compound, functional, remark, base-10 logarithm of the forward reaction rate constant in s⁻¹ at 200 °C, base-10 logarithm of the forward reaction rate constant in s⁻¹ at 300 °C, base-10 logarithm of the forward reaction rate constant in s⁻¹ at 400 °C, "log10 of the reverse rate constant in s⁻¹ at 300 °C, per site at unit coverages"
the reaction CH3C(C)O* → CH3CO* + C* on Ru(0001), harmonic transition-state theory on optB88-vdW//rev-vdW-DF2, the same calculation in rev-vdW-DF2 missed its lab check on barriers, 7.5, 8.4, 9.1, 6.6